1. wz-AlN with a cation-site Y concentration of 16.7%, single-domain (0001) epitaxial film, +3% biaxial strain, alloy modeled by one Al₄₀Y₈N₄₈ SQS: DFT (LDA) (remark: not checked against measurements) stiffness matrix element C11 280 GPa, stiffness matrix element C12 115 GPa, stiffness matrix element C13 115 GPa, stiffness matrix element C33 224 GPa, stiffness matrix element C44 108 GPa
2. WGe₂ in Pnma, no. 62, at the r2SCAN equilibrium geometry, lattice constants ordered b < a < c: HSE06 + Boltzmann transport with a constant mean free path (remark: not checked against measurements) three-axis average of the transverse orbital MR at a field-mean free path product of 100 T nm 3.0 %, three-axis average of the transverse orbital MR at a field-mean free path product of 1000 T nm 100 %, orbital LMR at B × MFP = 100 T nm (mean of three axes) 1.1 %, orbital LMR at B × MFP = 1000 T nm (mean of three axes) 15 %
3. Ce-substituted anatase TiO₂ (2 Ce on Ti sites per 8 formula units), single SQS cell of P-1 symmetry, stress-free lattice, ideal anatase axes chosen so that a ≤ b, single domain, mechanically clamped response at 0 K: DFT (PBEsol) (remark: the same calculation in r2SCAN+rVV10 missed its lab check; the anatase cell is partly reconstructed) mean static relative permittivity 51.6, static k-value in the a direction 34.2, static permittivity in the b direction 89.1, c-axis static dielectric constant 31.6
4. 4H-SiC in P63mc, vacancy of Si, 4H polytype, charge -4, on the Si site with 4 C at 1.88 to 1.89 Å, atom: Si with 4 C at 1.77 to 1.92 Å, 3.0 Å from the defect: r2SCAN ΔSCF (remark: such values missed their lab check; the frozen core may make Si's shifts 10 to 20% too large) Si 2p binding energy shift with respect to the corresponding site in the pristine bulk -1.95 eV, Si 2p BE shift referenced to the mean over Si sites in the pristine host -1.93 eV, initial-state contribution to the Si 2p core-level shift relative to the same site in the perfect crystal -1.93 eV, final-state contribution to the Si 2p core-level shift relative to the same site in the perfect crystal -0.02 eV
5. gaseous Ir(SiH3)(CO)3, name: tricarbonyl(silyl)iridium: ωB97X-D3(BJ) d(Ir–Si) 2.443 Å, center-to-ligand d_min(Ir–C) 1.925 Å, largest Ir–C separation between centre and ligand 1.939 Å, C-Ir-C bond angle (min.) 97 deg, largest ∠C–Ir–C 166 deg, minimum bond angle θ(C–Ir–Si) 82 deg
6. (101) surface of α-cristobalite SiO₂ with a single-silanol density of 4.9 nm⁻², N atom (in C6H20InN3; bonded to H, 2 C and In; donating an H bond to O; one of 2 alike) of reacted In(NMe2)3 (turned into C6H20InN3 (with H2 from the slab, on O)), at a coverage of 0.61/nm²: r2SCAN ΔSCF on r2SCAN+rVV10 geometries (remark: not checked against measurements; other products may be lower) core-level N 1s binding-energy shift (relative to N bonded to 2 C and In in gaseous In(NMe2)3) 2.89 eV, initial-state part of the N 1s shift (relative to N bonded to 2 C and In in gaseous In(NMe2)3) 2.89 eV, final-state (screening) part of the N 1s shift (relative to N bonded to 2 C and In in gaseous In(NMe2)3) 0.00 eV
7. amorphous InGaZnO4 of low density (4.75 g/cm³), O atom (bonded to 2 In and 1 Zn; 3.59 Å from the defect) at an O vacancy holding one H (charge -1; as H on metal; the missing O was bonded to 1 In, 1 Ga and 1 Zn; nearest metals Zn at 1.6 Å, Ga at 2.0 Å, In at 2.5 Å, Ga at 3.2 Å and Zn at 3.7 Å): DFT (r2SCAN) (remark: such values missed their lab check; a learned potential made the glass; metals trap two of the electrons, and in HSE06 such forms are almost never as stable as charge +1) nuclear quadrupole coupling constant C_Q of ¹⁷O 5.66 MHz, EFG asymmetry parameter η 0.78
8. amorphous gallium zinc oxide with an atomic Ga:Zn ratio of 2:1, O atom (bonded to 2 Ga at 1.82 to 1.83 Å), melt-quench model no. 2, without defects: LAK on r2SCAN geometries (remark: such values missed their lab check; a learned potential made the glass) nuclear quadrupole coupling constant C_Q of ¹⁷O 5.25 MHz
9. AlTi in P4/mmm, no. 123, freestanding nanowire (growth direction [100], diameter 0.85 nm), indices of the four-atom cell, 14 atoms per repeat, as Al7Ti7: PBEsol on rescaled r2SCAN geometries (remark: this method missed its lab check on elements' work functions) work function 3.73 eV
10. clean TiN(100), reaction Ru(dmbd)(CO)3 → Ru(dmbd)(CO)2* + CO* (Ru(dmbd)(CO)3 = tricarbonyl(2,3-dimethylbutadiene)ruthenium) at a full inhibitor layer of butanethiol (bound by BuSH → C4H9S* + ½ H2; 5.6 per nm²), less one molecule per cell,, surface cell area 1.78 nm²: rev-vdW-DF2//r2SCAN+rVV10 (remark: not checked against measurements; a spectator ligand has slipped on or left its metal; other bonds change too; the inhibitors move aside, over an unknown barrier; the reference layer relaxed to a lower form) ΔE, separated reactants → adsorbed products 2.37 eV
11. gas-phase reaction WOCl3 → WCl3 + O: a collision-limit estimate on ωB97M-V//PBE0-D3(BJ) with Lindemann falloff (remark: not checked against measurements) log10 of an upper bound on the rate constant in s⁻¹ at 300 °C, in 100 Pa of N₂ -42.7
12. CF₂O on Rh(111): optB88-vdW//rev-vdW-DF2 (remark: the same calculation in rev-vdW-DF2 missed its lab check on binding energies) harmonic-oscillator adsorption free energy at 10 Pa, 200 °C 0.66 eV, harmonic-oscillator adsorption free energy at 10 Pa, 300 °C 0.92 eV, harmonic-oscillator adsorption free energy at 10 Pa, 400 °C 1.18 eV